Calculations on Pt2AuZn3 [P4/mmm] with HSE06 yield a ΔEf of -0.56 eV per atom.

Calculations on Nb2IrPd [P4/mmm] with RPA@r2SCAN yield a ΔEf of -0.47 eV per atom.

With AM05, we obtain for Ni2B (dinickel boride) [C2/m] (remark: doubtful: it includes the strain energy of another functional's geometry) a ΔEf of -0.35 eV per atom. In experiments on Ni2B (tetragonal, I4/mcm), the formation enthalpy is -63.8 kJ/mol (298 K).

With HSE06, we obtain for IrBiS [P213] a ΔEf of -0.41 eV per atom.